compound	case	theory	remark	result
a 4-atom Ti cluster on bare TiC(100)	unreacted with the surface	r²SCAN+rVV10	this method missed its lab check; rests on an intact structure that is metastable against reacting with the surface	energy of the heaped or upright form less the flat-lying form 1.47 eV
amorphous Si3N4 with 4.3×10¹⁴ cm⁻² NH2 and 4.3×10¹⁴ cm⁻² NH	reaction N-H* + HfCp2Me2 → N-Hf(C5H5)2Me* + CH4 (HfCp2Me2 = bis(cyclopentadienyl)dimethylhafnium) at a full inhibitor layer of acetic acid (bound by AcOH + NH2* → C2H3O2* + NH3; 4.3 per nm²), 1.16 nm² cell, gas at 10 Pa	transition-state theory on HSE06-D3(BJ)//r²SCAN+rVV10	not checked against measurements; from a constrained structure, not a true saddle; its edge-sharing tetrahedra may be unusually reactive; one patch of a glass that a learned potential made; the slab has a lower form; with estimated vibrations	E_a(from adsorbed state, 250 °C) in the Arrhenius rate law 1.93 eV; decadic logarithm of the rate coefficient in s⁻¹ for reaction out of the adsorbed state at 250 °C -7.7; log10 of the reverse rate constant in s⁻¹ at 250 °C 8.7; log10 γ (γ = reaction probability per collision) at 250 °C -17.9
α-cristobalite SiO2(101) with a single-silanol density of 4.9 nm⁻²	band of the bend of OH bonded to Si (the 2nd highest in wavenumber of 3 such; one mode per cell) at the reacting site after the step Mo(CO)6 → Mo(CO)5* + CO, 1.6 nm² cell	PBEsol	such values missed their lab check in r2SCAN+rVV10; the product may have lower forms	vibrational frequency in the harmonic approximation 860 cm^-1
adsorbate-free α-Al2O3(0001)	etch step CH3Cl(g) → CH3 (on 1 O) + Cl (on 1 Al) (CH3Cl breaking its C-Cl bond), 1.37 nm² cell	RPBE//r²SCAN+rVV10	not checked against measurements	adsorption energy before reaction (negative if bound) -0.34 eV; reaction energy ΔE_r from the isolated reactants to the product -1.02 eV
amorphous HfO2 with 6.7 OH per 100 Å² of surface	reaction O-H* + Ru(EtCp)2 → O-Ru(EtCp)* + EtCpH (Ru(EtCp)2 = bis(ethylcyclopentadienyl)ruthenium) at a full inhibitor layer of acetic acid (bound by AcOH + OH* → C2H3O2* + H2O; 6.7 per nm²), less one molecule per cell,, 1.19 nm² cell, gas at 10 Pa	transition-state theory on r²SCAN+rVV10	not checked against measurements; a surface atom is drawn up, over an unknown barrier; an unconfirmed saddle; one patch of a glass that a learned potential made; other bonds change too; with estimated vibrations	log10 of the net rate per site in s⁻¹ at 150 °C, ignoring competing reactions -25.5; log10 of the net rate per site in s⁻¹ at 250 °C, ignoring competing reactions -20.5; log10 of the net rate per site in s⁻¹ at 350 °C, ignoring competing reactions -17.4
extra calcium atom in organosilicate glass (SiCOH) with one methyl group per three Si	charge 0, mean over cells' lowest sites	r2SCAN	not checked against measurements; the glass is a bond-switching model	solution energy relative to bulk Ca -0.41 eV; solution energy relative to a free Ca atom -2.51 eV
reaction [Zn(H2O)6]²⁺ + H2PO4⁻ ⇌ [Zn(H2PO4)(H2O)5]⁺ + H2O in aqueous solution	ligand, in any protonation state: phosphate	r²SCAN-D4/SMD//B3LYP-D4 with 12 explicit outer waters	the same calculation in ωB97M-V/SMD missed its lab check; the method's mean absolute error on like measurements is 1.9 log units	binding constant expressed as log10 K at 25 °C 0.5
clean W(110)	reaction PhCOOH → C7H5O2* + H* (by C-H scission; PhCOOH = benzoic acid), 1.13 nm² cell	r²SCAN+rVV10	-	d_TS(C–H) of the bond cleaved in the reaction 1.71 Å; TS imaginary frequency (lower bound) 1095 cm^-1